When MgLaYAg (P4mm) is calculated with SevenNet-0 (machine-learned potential), the heat of formation is -0.21 eV/atom.